Calculated properties

| formula | system | method | nearest surface Ru distance from adsorbate O [Å] | max. C-H bond length (adsorbate) [Å] | d(C–C) in the adsorbate [Å] | length of the C–O bond in the adsorbed state [Å] |
|---|---|---|---|---|---|---|
| adsorbed CH3CH2O on chd-precovered (1.9 nm⁻²) Ru(0001) | 1.59 nm² cell, chd: 1,3-cyclohexadiene | rev-vdW-DF2 | 2.18 | 1.11 | 1.52 | 1.43 |